First-principles data

Within r2SCAN meta-GGA, FeIrAl2 (space group P4/mmm) is found to have a density of 9.62 g/cm³, an energy above competing phases of 69 meV/atom, a cohesive energy of 5.36 eV/atom and a states at Fermi level of 0.43 per eV per atom. Within r2SCAN+rVV10, the (10-10) surface of LaGeSbO6 (space group P312) (remark: may be polar) is found to have a surface energy of 1.59 J/m2. Within r2SCAN meta-GGA, ZnGaPS (space group R3m) is found to have an electronic permittivity by r2SCAN of 7.25. Ga4Ti2Y (space group I4/mmm) was studied in r2SCAN+rVV10, where its shear modulus equals 64 GPa and its Young's modulus equals 160 GPa.